First-principles data

Within RPBE//rev-vdW-DF2, the reaction Mo(N(CH3)2)4* → Mo(N(CH3)2)3* + N(CH3)2* on Mo(110) precovered with 11.4 O per nm² (1.75 nm² surface supercell) (remark: includes a transfer of charge that depends on the cell, and is probably overstated; an adsorbed state may be short-lived; it may split as it lands; the layer has a lower arrangement that the search missed; the saddle has no imaginary mode on a rigid slab; the layer rearranges into a higher form than its reference, and a lower one may exist; getting through the layer probably has a higher barrier) is found to have an E_a from the adsorbed reactant of 2.55 eV.

A Sn–N defect pair (Sn_Si–N_i) in c-silicon (charge 0, spin 1/2, about Cs symmetry, nucleus: Si with 1 N at 1.76 Å and 3 Si at 2.33 to 2.44 Å, 3.05 Å from the atom with the most spin) was studied in hybrid DFT (HSE06) (remark: sensitive to the k-mesh; the isotropic part lacks core polarization), where its A_iso(²⁹Si) equals -43.1 MHz and its ²⁹Si dipolar hyperfine coupling T (A∥ = a_iso + 2T) equals -0.67 MHz.

[NbO(C4H4O6)(OH)2]− in water (distorted octahedral, singlet, ligand bound by 1 alcohol OH and 2 carboxyl O, protonated at alcohol O and coordinated alcohol O; ligand, in any protonation state: L-tartrate) was studied in ωB97M-V/SMD//B3LYP-D4 with no outer waters, where its IAO charge on Nb equals 1.80 e, its intrinsic atomic orbital charge on the L-tartrate ligand equals -1.27 e, its average IAO charge per hydroxide ligand equals -0.42 e, its IAO charge q(O) of the oxo group equals -0.69 e and its q_IAO(most positive H) equals 0.428 e.

the Σ11 (554)/(-1-18)[1-10] asymmetric tilt grain boundary in bcc Ta was studied in DFT (r2SCAN), where its shortest Ta-Ta contact equals 2.55 Å.

tetragonal HfO2 (P42/nmc) whose cation sites are 6.25% La and 3.12% Si and whose O sites are 1.56% vacant for charge compensation (cell and ions relaxed to zero stress, single Hf29La2SiO63 SQS cell) was studied in r²SCAN+rVV10 (remark: the tetragonal cell is distorted, and is tetragonal only on average; the cell is held, and may deform if free), where its effective polar optical phonon frequency equals 137 cm^-1.

Within DD-RSH-CAM, Ga at the Ba position (Ga_Ba) in rhombohedral barium titanate (R3m) (remark: this method missed its lab check) is found to have a maximum stable charge state of 1 e and a minimum stable charge q_min of -1 e.

SiH3Cl* → SiH2Cl* + H* on the Si-terminated (10-11) surface of hexagonal MoSi2 was studied in RPBE//rev-vdW-DF2 (remark: the saddle is mainly another motion than the bond's breaking; further bonds break past the saddle), where its E_a,app (from the gas-phase reactant) equals 0.51 eV.

Within rev-vdW-DF2, Al(CH2CHCH2)(CH3)2 adsorbed on the Al/Ni termination of NiAl(110) (remark: this method missed its lab check) is found to have an adsorption energy E_ads (negative = bound) of -1.36 eV and a formation energy referenced to solid Al and gas-phase CH4 and H2 of 3.25 eV.

the dissociation of rearranged AsH(SiH3)⁺ into As(SiH3) and H⁺ in the gas phase was studied in ωB97M-V//ωB97X-D3(BJ) (remark: not checked against measurements), where its 0 K dissociation energy equals 8.33 eV.

Within ωB97M-V//ωB97X-D3(BJ), the gas-phase dissociation SnMe(NH2)3⁻ → Sn(NH2)3⁻ + CH3 (remark: not checked against measurements; the ion is at best metastable) is found to have a 0 K dissociation energy of 0.62 eV.

the gas-phase dissociation ZrMeCl3 → ZrMeCl2 + Cl was studied in CCSD(T)//ωB97X-D3(BJ) (remark: not checked against measurements), where its 0 K bond dissociation energy equals 5.12 eV.

Within DFT (r2SCAN), Ge (germanium) (Fd-3m) (under uniaxial strain perpendicular to (111), in-plane lattice parameters fixed) is found to have a longitudinal elastic constant C_L in the small-strain limit of 160 GPa.